DFT results

Crystal, Symmetry, Case, Method, Result
alpha-Hf, -, -, DFT (r2SCAN), mean interband ε2 from 800 to 2500 nm 29
strontium platinum zinc germanide Sr2PtZn4Ge3, #115, -, DFT (r2SCAN), permittivity at 633 nm (ε1) 7.4; permittivity at 633 nm (ε2) 21
La-Pt-Au-Sn compound La2Pt3AuSn4, #115, -, DFT (r2SCAN), nearest neighbours (Pt–Sn) 2.61 Å; nearest neighbours (Au–Sn) 2.72 Å; nearest neighbours (La–Pt) 3.49 Å
Ra2SeS, R-3m, -, r²SCAN+rVV10, energy of formation -2.27 eV per atom
AgSrSF, #129, -, DFT (r2SCAN), mean electron mass 0.41 electron masses
calcium gold silicide CaAu2Si, #63, -, DFT (r2SCAN), nearest neighbours (Au–Si) 2.50 Å; nearest neighbours (Ca–Si) 2.97 Å
La2SeS2, #164, -, r²SCAN+rVV10, bulk modulus 62 GPa
calcium ruthenium fluoride Ca2RuF8, #12, Mössbauer hyperfine parameters of 99Ru, DFT (r2SCAN), isomer shift against Ru metal (Ru) -0.33 mm/s; quadrupole coupling (Ru) 1.21 mm/s; field gradient Vzz (Ru) 15.6 ×10²¹ V/m²; field gradient's asymmetry (Ru) 0.06